Calculations on RuCoNiGe6 (P3m1) with DFT (PBEsol) yield a density of states within about 0.2 eV of the Fermi level of 0.452 states/eV per atom.
With DFT (PBEsol), we obtain for Fe₂Pt₃Ni (P2/m) a density of states within about 0.2 eV of the Fermi level of 0.969 states/eV per atom, a spin polarisation near the Fermi level of -55.00 % and a largest spin moment on one atom of 2.955 μB.
Calculations on TiTaRuAl (P4mm) (in the TiTaRuCo lattice) with r2SCAN meta-GGA yield a density of states within about 0.2 eV of the Fermi level of 0.946 states/eV per atom and a mean Fermi velocity of 1.923 10⁵ m/s.
With PBE+D3(BJ), we obtain for barium monogermanide (Cmcm) (ε_[100] = +1%, uniaxial) a density of states within about 0.2 eV of the Fermi level of 0.320 states/eV per atom and a mean Fermi velocity of 3.846 10⁵ m/s.
Calculations on MnHgS2 (P3m1) with DFT-LDA (remark: not the ground state; doubtful) yield a density of states within about 0.2 eV of the Fermi level of 0.117 states/eV per atom and a spin polarisation near the Fermi level of -15.20 %.
Calculations on PdNiSi₂ (Pmn2₁) (under biaxial strain of -1% in the (100) plane) with DFT (PBE) yield a density of states within about 0.2 eV of the Fermi level of 0.254 states/eV per atom, an energy relative to the unstrained cell of 1.484 meV/atom and a mean in-plane stress, positive in tension of -1.719 GPa.
With r2SCAN meta-GGA, we obtain for YZnFeO₄ (R3m) a density of states within about 0.2 eV of the Fermi level of 0.188 states/eV per atom, a spin polarisation near the Fermi level of 29.82 % and a largest spin moment on one atom of 4.063 μB.
With DFT (PBEsol), we obtain for post-perovskite calcium iridate (under biaxial strain of -0.8% in the (001) plane) a density of states within about 0.2 eV of the Fermi level of 0.573 states/eV per atom, a spin polarisation near the Fermi level of -9.07 %, a largest spin moment on one atom of 0.224 μB, an energy relative to the unstrained cell of 1.674 meV/atom and a mean in-plane stress, positive in tension of -2.792 GPa.
With DFT (PBE), we obtain for SnCd3Se2Te2 (P4mm) (-1.6% uniaxial strain along [110]) a density of states within about 0.2 eV of the Fermi level of 0.254 states/eV per atom.
Experimentally, Ni2MnGa (Fm-3m) has an ordered moment of 3.86 μB (L2_1, for Mn). Calculations on Ni2MnGa (Fm-3m) with DFT (PBE) yield a density of states within about 0.2 eV of the Fermi level of 0.675 states/eV per atom, a mean Fermi velocity of 4.244 10⁵ m/s, a spin polarisation near the Fermi level of -33.10 % and a largest spin moment on one atom of 3.221 μB.
With PBE+D3, we obtain for Sn2GeGa (Cm) a density of states within about 0.2 eV of the Fermi level of 0.479 states/eV per atom, a mean Fermi velocity of 8.884 10⁵ m/s, a shear modulus (Hill average) of 19.06 GPa, a Young's modulus (Hill average) of 51.19 GPa, a Poisson's ratio (Hill average) of 0.343 and a longitudinal speed of sound in a polycrystal of 3.454 km/s.
With DFT (PBE), we obtain for BaMnPb₂ (I4/mmm) a density of states within about 0.2 eV of the Fermi level of 0.744 states/eV per atom and a largest spin moment on one atom of 3.568 μB.
Calculations on Cu₂AgSn (Fm3̄m) with DFT (PBEsol) yield a density of states within about 0.2 eV of the Fermi level of 0.214 states/eV per atom and a mean Fermi velocity of 12.38 10⁵ m/s.
Calculations on Zr₂InC MAX phase (under biaxial strain of +2% in the (0001) plane) with r2SCAN meta-GGA (remark: doubtful: the average over energy may be far from the value at the Fermi level itself, and can even change the other way) yield a density of states within about 0.2 eV of the Fermi level of 0.270 states/eV per atom.
Calculations on W₃Ge₂Si₄ (Cm) (+2.25% equibiaxial strain in (100), other strain components zero) with LAK (remark: doubtful) yield a density of states within about 0.2 eV of the Fermi level of 0.087 states/eV per atom.
Calculations on PtAuCu₂Zn₄ (Pmmm) (in the CoAuCu₂Zn₄ lattice) with DFT (PBE) yield a density of states within about 0.2 eV of the Fermi level of 0.271 states/eV per atom.
Calculations on PtNiGeSi (P4mm) with WC yield a density of states within about 0.2 eV of the Fermi level of 0.266 states/eV per atom and a mean Fermi velocity of 6.091 10⁵ m/s.
Calculations on ErS (Fm-3m) with r2SCAN meta-GGA (remark: not the ground state) yield a density of states within about 0.2 eV of the Fermi level of 3.472 states/eV per atom, a mean Fermi velocity of 0.713 10⁵ m/s, a spin polarisation near the Fermi level of -92.96 % and a largest spin moment on one atom of 2.442 μB.
With DFT-LDA, we obtain for delta-WN (P-6m2) a density of states within about 0.2 eV of the Fermi level of 0.476 states/eV per atom and a mean Fermi velocity of 7.507 10⁵ m/s.
With DFT (PBE), we obtain for AsMn₂SbO₆ (R3m) (under biaxial strain of +1.5% in the (0001) plane) a density of states within about 0.2 eV of the Fermi level of 0.154 states/eV per atom, a spin polarisation near the Fermi level of 100 %, a largest spin moment on one atom of 3.739 μB, an energy relative to the unstrained cell of 3.941 meV/atom and a mean in-plane stress, positive in tension of 3.364 GPa.
With DFT (PBE), we obtain for TbNi4Si (Cmmm) (+0.5% biaxial strain in the (001) plane) a density of states within about 0.2 eV of the Fermi level of 1.408 states/eV per atom, a spin polarisation near the Fermi level of -56.94 %, a largest spin moment on one atom of 5.792 μB, an energy relative to the unstrained cell of 0.548 meV/atom and a mean in-plane stress, positive in tension of 1.190 GPa.
With PBE+U, we obtain for BaCuPbO₄ (I4mm) (under biaxial strain of +2.25% in the (100) plane) a density of states within about 0.2 eV of the Fermi level of 0.431 states/eV per atom.
Calculations on NaCuZnO₂ (I4mm) (under an applied pressure of 7.5 GPa) with DFT (PBEsol) yield a density of states within about 0.2 eV of the Fermi level of 0.148 states/eV per atom.
Experiment gives Rb (Im-3m) a shear modulus of 0.912 GPa (bcc (A2)), a Young's modulus of 2.35 GPa (bcc, 300 K, annealed), a C11 of 2.96 GPa (single crystal, 298 K) and a C12 of 2.5 GPa (bcc, 298 K). With DFT-LDA, we obtain for Rb (Im-3m) a density of states within about 0.2 eV of the Fermi level of 0.807 states/eV per atom, a mean Fermi velocity of 7.385 10⁵ m/s, a shear modulus (Hill average) of 2.29 GPa, a Young's modulus (Hill average) of 6.19 GPa, an elastic constant C11 of 8.69 GPa and an elastic constant C12 of 6.27 GPa.